Computed values

orthorhombic La12InSi5 (space group Immm, orthorhombic)
functional: r²SCAN
orbital-resolved DOS at E_F for La 5d (eV⁻¹ per La atom): 0.97
orbital-resolved DOS at E_F for La 4f (eV⁻¹ per La atom): 0.081
orbital-resolved DOS at E_F for In 5s (eV⁻¹ per In atom): 0.007
orbital-resolved DOS at E_F for In 5p (eV⁻¹ per In atom): 0.26
orbital-resolved DOS at E_F for Si 3p (eV⁻¹ per Si atom): 0.14

orthorhombic Rh3Bi2As (space group Cmc21, orthorhombic)
functional: r²SCAN
orbital-resolved DOS at E_F for Rh 4d (eV⁻¹ per Rh atom): 0.61
orbital-resolved DOS at E_F for Bi 6s (eV⁻¹ per Bi atom): 0.062
orbital-resolved DOS at E_F for Bi 6p (eV⁻¹ per Bi atom): 0.35
orbital-resolved DOS at E_F for As 4s (eV⁻¹ per As atom): 0.045
orbital-resolved DOS at E_F for As 4p (eV⁻¹ per As atom): 0.24

Ca3MgPd8 (space group R3m)
functional: r²SCAN
orbital-resolved DOS at E_F for Ca 3d (eV⁻¹ per Ca atom): 0.23
orbital-resolved DOS at E_F for Pd 4d (eV⁻¹ per Pd atom): 0.58

tetragonal Hf4GeP (space group P4/mcc, tetragonal)
functional: r²SCAN
orbital-resolved DOS at E_F for Hf 5d (eV⁻¹ per Hf atom): 0.38
orbital-resolved DOS at E_F for Ge 4s (eV⁻¹ per Ge atom): 0.005
orbital-resolved DOS at E_F for Ge 4p (eV⁻¹ per Ge atom): 0.070
orbital-resolved DOS at E_F for P 3p (eV⁻¹ per P atom): 0.087

CaScIr (space group P4/nmm)
functional: r²SCAN
orbital-resolved DOS at E_F for Ca 3d (eV⁻¹ per Ca atom): 0.18
orbital-resolved DOS at E_F for Sc 3d (eV⁻¹ per Sc atom): 0.28
orbital-resolved DOS at E_F for Ir 5d (eV⁻¹ per Ir atom): 0.15

monoclinic Nb2Pd5Pt5 (space group C2/m, monoclinic)
functional: r²SCAN
orbital-resolved DOS at E_F for Nb 4d (eV⁻¹ per Nb atom): 0.57
orbital-resolved DOS at E_F for Pd 4d (eV⁻¹ per Pd atom): 0.35
orbital-resolved DOS at E_F for Pt 5d (eV⁻¹ per Pt atom): 0.40

tetragonal YMg2Al2 (space group I4/mmm, tetragonal)
functional: r²SCAN
orbital-resolved DOS at E_F for Y 4d (eV⁻¹ per Y atom): 0.75
orbital-resolved DOS at E_F for Al 3p (eV⁻¹ per Al atom): 0.27

tetragonal La2PtZn4Ga3 (space group P-4m2, tetragonal)
functional: r²SCAN
orbital-resolved DOS at E_F for La 5d (eV⁻¹ per La atom): 1.06
orbital-resolved DOS at E_F for La 4f (eV⁻¹ per La atom): 0.099
orbital-resolved DOS at E_F for Pt 5d (eV⁻¹ per Pt atom): 0.30
orbital-resolved DOS at E_F for Zn 3d (eV⁻¹ per Zn atom): 0.016
orbital-resolved DOS at E_F for Ga 4s (eV⁻¹ per Ga atom): 0.034
orbital-resolved DOS at E_F for Ga 4p (eV⁻¹ per Ga atom): 0.46

SrFeGe (space group P4/nmm)
functional: r2SCAN+rVV10
orbital-resolved DOS at E_F for Sr 4d (eV⁻¹ per Sr atom): 0.046
orbital-resolved DOS at E_F for Fe 3d (eV⁻¹ per Fe atom): 0.053
orbital-resolved DOS at E_F for Ge 4s (eV⁻¹ per Ge atom): 0.001
orbital-resolved DOS at E_F for Ge 4p (eV⁻¹ per Ge atom): 0.052

orthorhombic SrRhZn (space group Pnma, orthorhombic)
functional: r²SCAN
orbital-resolved DOS at E_F for Sr 4d (eV⁻¹ per Sr atom): 0.39
orbital-resolved DOS at E_F for Rh 4d (eV⁻¹ per Rh atom): 0.43
orbital-resolved DOS at E_F for Zn 3d (eV⁻¹ per Zn atom): 0.011

orthorhombic Y4MgS2 (space group Cmcm, orthorhombic)
functional: r2SCAN+rVV10
orbital-resolved DOS at E_F for Y 4d (eV⁻¹ per Y atom): 0.92
orbital-resolved DOS at E_F for S 3p (eV⁻¹ per S atom): 0.065

orthorhombic SrMg2Ga4 (space group Immm, orthorhombic)
functional: r²SCAN
orbital-resolved DOS at E_F for Sr 4d (eV⁻¹ per Sr atom): 0.34
orbital-resolved DOS at E_F for Ga 4s (eV⁻¹ per Ga atom): 0.029
orbital-resolved DOS at E_F for Ga 4p (eV⁻¹ per Ga atom): 0.49